First-principles data

Q: What does HISS give for interstitial N2 in a-InGaZnO with In:Ga:Zn = 2:1:3 (for EF at the CB minimum and a reservoir of N2 gas, at the edge of a void where it settles at charge 0 as undissociated N2, one N having zero metal coordination and its partner attached to Zn at 2.48 Å) (remark: a learned potential made the glass; not checked against measurements; without dispersion; one site in one model)?
A: The formation energy at charge 0 is 2.04 eV.

Task: estimate the HSE06 result for V_O near the Al2O3/GaN(0001) interface (interface 2, GaN (000-1) (N face)/amorphous Al2O3, d = 1.7 Å into the Al2O3, site bonded to 3 Al atoms, Fermi level at the VBM of GaN, against O2 molecules) (remark: one site in one model; not checked against measurements).
Answer: formation energy of the defect with charge q = +1 4.19 eV